First-principles data

DFT-PBE predicts that Mg2IrSn (No. 216) has a density of 8.38 g/cm³, an energy above competing phases of 109 meV/atom, a cohesive energy of 3.59 eV/atom and a states at Fermi level of 0.37 per eV per atom.

DFT (r2SCAN) predicts that 1T-Li2MnO2 has a density of 3.69 g/cm³, an energy above competing phases of 39 meV/atom and a cohesive energy of 4.34 eV/atom.

r2SCAN+rVV10 predicts that ferric chloride (No. 12) has a density of 2.91 g/cm³, an energy above competing phases of 40 meV/atom and a cohesive energy of 3.33 eV/atom. In experiments on FeCl3 (R-3), the cohesive energy is 1180.8 kJ/mol (standard enthalpy of atomisation at 298 K). In experiments on FeCl3 (molysite, R-3), the density is 2.9 g/cm³ (measured specific gravity).

r2SCAN+U gives Zn2MnO3 (No. 157) a density of 5.25 g/cm³ and an energy above competing phases of 10 meV/atom.